Calculated properties

| Formula | Symmetry | Functional | Calculated band gap [eV] |
|---|---|---|---|
| Sr4BiSe2I | P2/m | HSE06 | 0.64 |
| cubic Ba6OSSn2 | Fm-3m, #225 | HSE06 | 0.00 |
| Ba2BiPtO6 | Fm-3m | r²SCAN | 0.00 |
| cubic BiPd2Sc | Fm-3m, #225 | HSE06 | 0.00 |
| GaSnBr3 | R3c | HSE06 | 3.46 |
| monoclinic N6NbSc3Ti2 | C2/m, #12 | HSE06 | 0.00 |
| tetragonal Co2Fe | P4/mmm, #123 | HSE06 | 0.00 |
| orthorhombic CuHfSeTe2Tl | Cmcm, #63 | r²SCAN+rVV10 | 0.25 |
| V2Ni3Ru | Cmmm | r²SCAN | 0.00 |
| Rb2USCl5 | I4mm | HSE06 | 3.05 |
| orthorhombic CeCs2S3 | Cmcm, #63 | HSE06 | 2.29 |
| tetragonal Pd2S3Sr | P41212, #92 | HSE06 | 1.90 |